{"compound": "CrZr2VN4", "space_group": "P63/mmc, hexagonal", "method": "DFT-r2SCAN", "net magnetic moment [μB/atom]": 0.13}
{"compound": "TiNb4Se10", "space_group": "Pm, monoclinic", "method": "r2SCAN+rVV10", "density [g/cm³]": 4.96, "energy above competing phases [meV/atom]": 99, "cohesive energy [eV/atom]": 4.90}
{"compound": "Y3Ru4Si4", "space_group": "I4/mmm, tetragonal", "method": "DFT-r2SCAN", "volume [Å³/atom]": 17.9}
{"compound": "Ca2GeSe4", "space_group": "Pnma, orthorhombic", "method": "DFT-HSE06", "calculated band gap [eV]": 2.76}
{"compound": "BaLa2O4", "space_group": "Pnma", "method": "G₀W₀@r2SCAN", "calculated band gap by G0W0 [eV]": 5.01}
{"compound": "CdUO4", "space_group": "P21/c, monoclinic", "system": "(11-1) facet", "method": "DFT-r2SCAN", "ionization energy [eV]": 6.46}
{"compound": "Mg11Zn4TiS16", "space_group": "I-42m, tetragonal", "method": "DFT-r2SCAN", "density [g/cm³]": 2.58, "energy above competing phases [meV/atom]": 75, "cohesive energy [eV/atom]": 3.82}
{"compound": "CuCd2GaTe4", "space_group": "I-42m, tetragonal", "system": "(102) facet", "method": "r2SCAN+rVV10", "ionization energy [eV]": 5.03}